Simulation summary

interstitial H2O (molecular or as 2 OH) in a-In-Ga-Zn-O with In:Ga:Zn = 5:1:6, Fermi level at the conduction band minimum, against water vapour | HSE06 (relaxed in HSE06) (remark: a learned potential made the glass; not checked against measurements, and a related check on crystals missed; without dispersion) | standard deviation over sites beside voids of the formation energy (charge 0, as two hydroxyls) 0.34 eV | standard deviation over sites beside voids of the formation energy (charge 0, as a whole molecule) 0.36 eV
one added water molecule (whole or as two hydroxyls) in amorphous In-Ga-Zn oxide (In:Ga:Zn = 2:1:3), Fermi level at the conduction band minimum, against water vapour | HSE06 (relaxed in HSE06) (remark: a learned potential made the glass; not checked against measurements, and a related check on crystals missed; without dispersion) | standard deviation over sites beside voids of the formation energy (charge 0, as two hydroxyls) 0.32 eV | standard deviation over sites beside voids of the formation energy (charge 0, as a whole molecule) 0.35 eV
an interstitial H2 molecule in amorphous Ga-Zn oxide (Ga:Zn = 5:1), Fermi level at the conduction band minimum, against H2 gas | DD-PBE0 (remark: a learned potential made the glass; not checked against measurements) | standard deviation over sites beside voids of the formation energy (charge 0, where H2 stays whole) 0.12 eV
interstitial H2 in a-InGaZnO with In:Ga:Zn = 10:1:1, Fermi energy at the conduction band edge, relative to gaseous H2 | HISS (remark: a learned potential made the glass; not checked against measurements) | standard deviation over sites beside voids of the formation energy (charge 0, where H2 stays whole) 0.16 eV
interstitial O2 in a-InGaZnO with In:Ga:Zn = 1:3:6, Fermi energy at the conduction band edge, relative to gaseous O2 | DD-PBE0 (remark: a learned potential made the glass; not checked against measurements, and a related check on crystals missed; without dispersion) | standard deviation over sites beside voids of the formation energy (charge 0) 0.42 eV | standard deviation over sites beside voids of the formation energy (charge -1) 0.28 eV | standard deviation over sites beside voids of the formation energy (charge -2) 0.45 eV
interstitial N2 in a-InGaZnO with In:Ga:Zn = 5:1:3, Fermi energy at the conduction band edge, relative to gaseous N2 | HSE06 (relaxed in HSE06) (remark: a learned potential made the glass; not checked against measurements; without dispersion) | standard deviation over sites beside voids of the formation energy (charge 0) 0.56 eV
one added water molecule (whole or as two hydroxyls) in amorphous In-Zn oxide (In:Zn = 5:1), Fermi level at the conduction band minimum, against water vapour | HISS (remark: a learned potential made the glass; not checked against measurements, and a related check on crystals missed; without dispersion) | standard deviation over sites beside voids of the formation energy (charge 0, as two hydroxyls) 0.25 eV | standard deviation over sites beside voids of the formation energy (charge 0, as a whole molecule) 0.43 eV
molecule of H2 occupying an interstice in an amorphous oxide of In and Ga in the atomic ratio 3:1, Fermi energy at the conduction band edge, relative to gaseous H2 | HSE06 (relaxed in HSE06) (remark: a learned potential made the glass; not checked against measurements) | standard deviation over sites beside voids of the formation energy (charge 0, where H2 stays whole) 0.06 eV
an interstitial N2 molecule in amorphous In-Ga-Zn oxide (In:Ga:Zn = 1:3:2), Fermi level at the conduction band minimum, against N2 gas | HSE06 (relaxed in HSE06) (remark: a learned potential made the glass; not checked against measurements; without dispersion) | standard deviation over sites beside voids of the formation energy (charge 0) 0.33 eV
one added water molecule (whole or as two hydroxyls) in amorphous In-Zn oxide (In:Zn = 1:2), Fermi level at the conduction band minimum, against water vapour | HSE06 (remark: a learned potential made the glass; not checked against measurements, and a related check on crystals missed; without dispersion) | standard deviation over sites beside voids of the formation energy (charge 0, as two hydroxyls) 0.35 eV | standard deviation over sites beside voids of the formation energy (charge 0, as a whole molecule) 0.27 eV
interstitial O2 in a-InGaZnO with In:Ga:Zn = 1:1:4, Fermi energy at the conduction band edge, relative to gaseous O2 | HSE06 (relaxed in HSE06) (remark: a learned potential made the glass; not checked against measurements, and a related check on crystals missed; without dispersion) | standard deviation over sites beside voids of the formation energy (charge 0) 0.31 eV | standard deviation over sites beside voids of the formation energy (charge -1) 0.33 eV | standard deviation over sites beside voids of the formation energy (charge -2) 0.22 eV
interstitial H2 in a-InGaZnO with In:Ga:Zn = 2:1:1, Fermi energy at the conduction band edge, relative to gaseous H2 | DD-PBE0 (remark: a learned potential made the glass; not checked against measurements) | standard deviation over sites beside voids of the formation energy (charge 0, where H2 stays whole) 0.17 eV
an interstitial O2 molecule in amorphous In2O3, Fermi level at the conduction band minimum, against O2 gas | DD-PBE0 (remark: a learned potential made the glass; not checked against measurements, and a related check on crystals missed; without dispersion) | standard deviation over sites beside voids of the formation energy (charge 0) 0.21 eV | standard deviation over sites beside voids of the formation energy (charge -1) 0.43 eV | standard deviation over sites beside voids of the formation energy (charge -2) 0.45 eV
interstitial H2 in a-InGaZnO with In:Ga:Zn = 2:3:1, Fermi energy at the conduction band edge, relative to gaseous H2 | HSE06 (remark: a learned potential made the glass; not checked against measurements) | standard deviation over sites beside voids of the formation energy (charge 0, where H2 stays whole) 0.15 eV
one added water molecule (whole or as two hydroxyls) in amorphous In-Zn oxide (In:Zn = 1:1), Fermi level at the conduction band minimum, against water vapour | DD-PBE0 (remark: a learned potential made the glass; not checked against measurements, and a related check on crystals missed; without dispersion) | standard deviation over sites beside voids of the formation energy (charge 0, as two hydroxyls) 0.33 eV | standard deviation over sites beside voids of the formation energy (charge 0, as a whole molecule) 0.32 eV
molecular H2 interstitial defect in a-InGaZnO4, Fermi energy at the conduction band edge, relative to gaseous H2 | HSE06 (remark: a learned potential made the glass; not checked against measurements) | standard deviation over sites beside voids of the formation energy (charge 0, where H2 stays whole) 0.09 eV
molecule of H2 occupying an interstice in an amorphous oxide of In and Zn in the atomic ratio 1:5, Fermi energy at the conduction band edge, relative to gaseous H2 | DD-PBE0 (remark: a learned potential made the glass; not checked against measurements) | standard deviation over sites beside voids of the formation energy (charge 0, where H2 stays whole) 0.05 eV